## B-doped Σ9 (114)[1-10] symmetric tilt grain boundary in bcc W, interstitial impurity, 1.17 impurity atoms per nm²
PBEsol + Landauer transport results
remark: the same calculation in r2SCAN missed its lab check on pure metals' clean boundaries; may not be converged
solute contribution to the specific grain boundary resistance: -0.010 fΩ m²
RA product: 1.21 fΩ m²
average probability of electron reflection: 53.6 %
areal Landauer conductance: 0.4421 ×10¹⁵ S/m²

## substitutional W on Si sites at the (011) twin boundary in C54 TiSi2, 0.88 solute atoms per nm², axes named a < b < c
LAK + Landauer transport results
remark: the same calculation in r2SCAN missed its lab check on pure metals' clean boundaries; may not be converged
solute contribution to the specific grain boundary resistance: 0.228 fΩ m²
RA product: 1.04 fΩ m²
average probability of electron reflection: 39.1 %
areal Landauer conductance: 0.3749 ×10¹⁵ S/m²

## Si_Mo at the (112)[1-10] STGB in C11b MoSi2, GB solute coverage = 1.22 atoms nm⁻²
r2SCAN + Landauer transport results
remark: this method missed its lab check on pure metals' clean boundaries; may not be converged; sensitive to the cell, as the crystal has few channels
solute contribution to the specific grain boundary resistance: 7.5 fΩ m²
RA product: 22.4 fΩ m²
average probability of electron reflection: 74.4 %
areal Landauer conductance: 0.03324 ×10¹⁵ S/m²

## substitutional W on Si sites at the Σ11 (113)[1-10] STGB in fluorite CoSi2, GB solute coverage = 1.07 atoms nm⁻²
PBEsol + Landauer transport results
remark: the same calculation in r2SCAN missed its lab check on pure metals' clean boundaries; may not be converged
solute contribution to the specific grain boundary resistance: 0.7 fΩ m²
RA product: 2.58 fΩ m²
average probability of electron reflection: 67.6 %
areal Landauer conductance: 0.2625 ×10¹⁵ S/m²

## interstitial C at the asymmetric 31° grain boundary (-5 -3 4)/(-3 2 1) in θ-CuAl2, site ranked 2 of 95 from the most stable by a learned potential, 0.91 solute atoms per nm²
LAK + Landauer transport results
remark: the same calculation in r2SCAN missed its lab check on pure metals' clean boundaries
solute contribution to the specific grain boundary resistance: 0.069 fΩ m²
RA product: 1.10 fΩ m²
mean electron reflectivity seen from the (-5 -3 4) grain: 51.4 %
mean electron reflectivity seen from the (-3 2 1) grain: 49.9 %
areal Landauer conductance: 0.4588 ×10¹⁵ S/m²

## phosphorus at the symmetric [1-10] tilt boundary Σ3 (112) of fcc copper, Cu-site substitution, solute areal density 6.39 nm⁻²
PBEsol + Landauer transport results
remark: the same calculation in r2SCAN missed its lab check on pure metals' clean boundaries; may not be converged
solute contribution to the specific grain boundary resistance: 0.471 fΩ m²
RA product: 0.575 fΩ m²
average probability of electron reflection: 39.3 %
areal Landauer conductance: 0.6846 ×10¹⁵ S/m²

## fcc Rh Σ5 (210)[001] symmetric tilt grain boundary with Ru segregant, Rh-site substitution, solute areal density 1.24 nm⁻²
LAK + Landauer transport results
remark: the same calculation in r2SCAN missed its lab check on pure metals' clean boundaries; may not be converged
solute contribution to the specific grain boundary resistance: 0.026 fΩ m²
RA product: 0.328 fΩ m²
average probability of electron reflection: 43.7 %
areal Landauer conductance: 1.335 ×10¹⁵ S/m²

## CsCl-type RuAl Σ5(210)[001] STGB decorated with H interstitials, GB solute coverage = 0.84 atoms nm⁻²
PBEsol + Landauer transport results
remark: the same calculation in r2SCAN missed its lab check on pure metals' clean boundaries; may not be converged
solute contribution to the specific grain boundary resistance: 0.11 fΩ m²
RA product: 1.81 fΩ m²
average probability of electron reflection: 70.7 %
areal Landauer conductance: 0.3910 ×10¹⁵ S/m²

## O atom in an interstitial site of the asymmetric 22° (10 -9 -1 7)/(5 -11 6 7) GB in hcp Ru, position 1 in the MLIP stability order of 136 sites (most stable = 1), coverage of 0.84 solute atoms per nm²
PBEsol + Landauer transport results
remark: the same calculation in r2SCAN missed its lab check on pure metals' clean boundaries
solute contribution to the specific grain boundary resistance: 0.040 fΩ m²
RA product: 0.708 fΩ m²
mean electron reflectivity seen from the (10 -9 -1 7) grain: 52.2 %
mean electron reflectivity seen from the (5 -11 6 7) grain: 53.4 %
areal Landauer conductance: 0.7460 ×10¹⁵ S/m²

## interstitial O at a high-Σ asymmetric grain boundary in bcc Mo (Σ75, (3 -4 0)/(2 -11 10), 52.2°), position 42 in the MLIP stability order of 142 sites (most stable = 1), coverage of 0.67 solute atoms per nm²
PBEsol + Landauer transport results
remark: the same calculation in r2SCAN missed its lab check on pure metals' clean boundaries
solute contribution to the specific grain boundary resistance: 0.040 fΩ m²
RA product: 0.946 fΩ m²
mean electron reflectivity seen from the (3 -4 0) grain: 53.8 %
mean electron reflectivity seen from the (2 -11 10) grain: 53.1 %
areal Landauer conductance: 0.5656 ×10¹⁵ S/m²

## W on the Si site at the (110) twin boundary in MnP-type NiSi, GB solute coverage = 1.47 atoms nm⁻²
r2SCAN + Landauer transport results
remark: this method missed its lab check on pure metals' clean boundaries; may not be converged
solute contribution to the specific grain boundary resistance: 0.39 fΩ m²
RA product: 1.56 fΩ m²
average probability of electron reflection: 48.6 %
areal Landauer conductance: 0.3109 ×10¹⁵ S/m²

## Cu at the Σ3 (112)[1-10] symmetric tilt grain boundary in fcc Ir, substituting for Ir, 1.38 solute atoms per nm²
LAK + Landauer transport results
remark: the same calculation in r2SCAN missed its lab check on pure metals' clean boundaries; may not be converged
solute contribution to the specific grain boundary resistance: 0.093 fΩ m²
RA product: 0.696 fΩ m²
average probability of electron reflection: 57.7 %
areal Landauer conductance: 0.8289 ×10¹⁵ S/m²

## interstitial N at the Σ7 (321)[-111] symmetric tilt grain boundary in CsCl-type NiAl, 1.09 solute atoms per nm²
LAK + Landauer transport results
remark: the same calculation in r2SCAN missed its lab check on pure metals' clean boundaries; may not be converged
solute contribution to the specific grain boundary resistance: 0.143 fΩ m²
RA product: 0.934 fΩ m²
average probability of electron reflection: 49.3 %
areal Landauer conductance: 0.5283 ×10¹⁵ S/m²

## Σ5 (310) symmetric tilt grain boundary about the [001] axis in L12 Al3Sc, with P substituting for Sc, GB solute coverage = 0.95 atoms nm⁻²
LAK + Landauer transport results
remark: the same calculation in r2SCAN missed its lab check on pure metals' clean boundaries; may not be converged
solute contribution to the specific grain boundary resistance: 0.29 fΩ m²
RA product: 2.10 fΩ m²
average probability of electron reflection: 54.8 %
areal Landauer conductance: 0.2611 ×10¹⁵ S/m²